Calculated properties

Compound  Symmetry  Theory  Remark  Result
Pb₁₆Zr₁₂Ti₃OsO₄₈  P1  r2SCAN  the magnetic order is undecided  net magnetization 0.03 μB per atom
HfZr4N5  R-3m  r²SCAN, with faces that a learned potential relaxed and DFT didn't  -  5 nm particle formation energy from slabs optimized with a machine learning potential rather than DFT -1.714 eV/atom